Calculated properties

With PBEsol, we obtain for V6MoRu [P4/mmm] a formation enthalpy of -0.19 eV atom⁻¹. With r2SCAN, we obtain for Fe3Al4 [C2/m] a formation enthalpy of -0.10 eV atom⁻¹.